Compound; System; Theory; Remark; Standard deviation of the whole ESR pattern from In, Ga and H hyperfine splittings [mT]; Standard deviation of the whole ESR pattern from In, Ga and H hyperfine splittings (without the nucleus that adds most) [mT]; Participation ratio of the spin (as a share of a cell of about 170 atoms)
amorphous InGaZnO4 of low density (4.75 g/cm³); "O vacancy (charge +1; the missing O was bonded to 2 In and 1 Ga; nearest metals Ga at 1.9 Å, In at 2.0 Å, In at 2.5 Å, Ga at 3.3 Å and In at 3.7 Å)"; HSE06 on r2SCAN geometries; "not checked against measurements; a learned potential made the glass; this form is never the stable one in HSE06"; 272.4; 20.1; 0.046